Simulation summary

Calculations on Ti3Mo2Si3 (Amm2) with r2SCAN+rVV10 yield an elongation of the Wulff shape of 1.03, an equilibrium crystal shape (ECS) flatness of 1.24, a percentage area of the main crystallographic form in the equilibrium habit of 20 %, an area-averaged γ of the equilibrium crystal shape (ECS) of 2.406 J/m², an energy of formation for a particle 5 nanometres in size of -0.361 eV/atom and a degree of sphericity of the equilibrium crystal habit of 0.96.
Calculations on magnesium diarsenate (Mg2As2O7) (C2) with DFT (r2SCAN) yield a formation energy of -2.05 eV/atom.
Calculations on YCo2In (Pmma) with DFT (r2SCAN) yield a surface energy of the most stable facet and termination of 0.90 J/m² and an electron work function for the energetically most favorable surface orientation and termination of 3.98 eV.
With DFT (r2SCAN), we obtain for the (21-30) surface of ThMn2Co3 (P6/mmm) a work function φ of 3.41 eV.
With DFT (r2SCAN), we obtain for the brannerite-type magnesium metavanadate (001) surface a surface energy per unit area of 0.52 J/m².
Calculations on the Ca2Ga3 (211) surface (Immm) with DFT (r2SCAN) yield a surface energy per unit area of 0.71 J/m².
With DFT (r2SCAN), we obtain for Ca16CrSi7O32 (P1) (remark: the magnetic order is undecided) a net spin moment of 0.04 Bohr magnetons per atom.
Calculations on MnFe5 (Amm2) with DFT (r2SCAN) yield a net spin moment of 2.96 Bohr magnetons per atom.
With hybrid DFT (HSE06), we obtain for Hf4AlC2N (P63/mmc) a computed electronic band gap of 0.00 eV.
With DFT (r2SCAN), we obtain for Hf5NiSn3 (P63/mcm) a volume of 20.2 Å^3/atom.
With r2SCANh, we obtain for BaSn3O4 (P-62c) a computed smallest direct gap of 2.71 eV, a computed energy gap including spin-orbit interaction of 2.70 eV, a volumetric mass density of 5.96 g/cc and an energy relative to the most stable decomposition products of 49 meV/atom.
Calculations on DyNb2Ga4 (I4/mmm) with DFT (r2SCAN) yield a volumetric mass density of 8.31 g/cc, an energy relative to the most stable decomposition products of 22 meV/atom and a DOS at the Fermi level of 0.37 per eV per atom.